DFT results

* La2C2Te (C2/c, no. 15): r²SCAN bulk modulus 66 GPa
* LuMoO4 (C2/c, no. 15): r2SCAN+rVV10 bulk modulus 180 GPa
* Cu2FeGeSe4 (I-42m, no. 121): r²SCAN bulk modulus 68 GPa
* YZr2N3 (P-3m1, no. 164): LDA bulk modulus 249 GPa
* Mg4Rh3Ag (R-3m): r2SCAN+rVV10 bulk modulus 117 GPa
* La5Tl2Bi2 (Cmce, no. 64): r²SCAN bulk modulus 47 GPa
* Sc5Si4 (Pnma): r²SCAN bulk modulus 94 GPa
* La2HgO4 (C2/m, no. 12): r²SCAN bulk modulus 98 GPa
* Hf2MnCo5B2 (P4/mbm, no. 127): r²SCAN bulk modulus 215 GPa
* CaRhH2 (P4/mmm): r²SCAN bulk modulus 93 GPa
* LiSrCa2 (P4mm, no. 99): r²SCAN bulk modulus 15 GPa
* SrBiO2(NO3) (Cm, no. 8): r²SCAN bulk modulus 48 GPa